Formula, Space group, Functional, Result
AuCuSc2, "Fm-3m, #225", r2SCAN, plasma frequency 4.85 eV; rms Fermi velocity 5.33 ×10⁵ m/s; resistivity times mean free path 11.4 ×10⁻¹⁶ Ω m²
Ga2AgBaGe, "Imm2, #44", r2SCAN, plasma frequency 3.91 eV; rms Fermi velocity 6.91 ×10⁵ m/s; resistivity times mean free path 22.9 ×10⁻¹⁶ Ω m²; lowest plasma frequency 3.21 eV; highest plasma frequency 4.55 eV; resistivity times mean free path along best axis 17.4 ×10⁻¹⁶ Ω m²
TiHf2Se4, "C2/m, #12", r2SCAN, plasma frequency 2.02 eV; rms Fermi velocity 3.11 ×10⁵ m/s; resistivity times mean free path 43.0 ×10⁻¹⁶ Ω m²; lowest plasma frequency 1.70 eV; highest plasma frequency 2.50 eV; resistivity times mean free path along best axis 30.5 ×10⁻¹⁶ Ω m²
Y2Pt4CuAl3, P-4m2, r2SCAN, plasma frequency 4.14 eV; rms Fermi velocity 5.29 ×10⁵ m/s; resistivity times mean free path 16.0 ×10⁻¹⁶ Ω m²; lowest plasma frequency 3.08 eV; highest plasma frequency 4.58 eV; resistivity times mean free path along best axis 12.6 ×10⁻¹⁶ Ω m²
RuRh2Au, P4/mmm, r2SCAN, plasma frequency 6.50 eV; rms Fermi velocity 5.24 ×10⁵ m/s; resistivity times mean free path 6.42 ×10⁻¹⁶ Ω m²; lowest plasma frequency 5.59 eV; highest plasma frequency 6.91 eV; resistivity times mean free path along best axis 5.57 ×10⁻¹⁶ Ω m²
Co2LaSbN, "Cmcm, #63", r2SCAN, plasma frequency 2.45 eV; rms Fermi velocity 2.62 ×10⁵ m/s; resistivity times mean free path 24.4 ×10⁻¹⁶ Ω m²; lowest plasma frequency 2.07 eV; highest plasma frequency 2.84 eV; resistivity times mean free path along best axis 20.2 ×10⁻¹⁶ Ω m²
Ag3Mg2Sc2, "R-3m, #166", r2SCAN, plasma frequency 3.39 eV; rms Fermi velocity 4.31 ×10⁵ m/s; resistivity times mean free path 19.5 ×10⁻¹⁶ Ω m²; lowest plasma frequency 3.10 eV; highest plasma frequency 3.91 eV; resistivity times mean free path along best axis 15.0 ×10⁻¹⁶ Ω m²
Al2Zn2Sc, "I4/mmm, #139", r2SCAN, plasma frequency 4.34 eV; rms Fermi velocity 6.84 ×10⁵ m/s; resistivity times mean free path 20.6 ×10⁻¹⁶ Ω m²; lowest plasma frequency 2.96 eV; highest plasma frequency 4.88 eV; resistivity times mean free path along best axis 16.8 ×10⁻¹⁶ Ω m²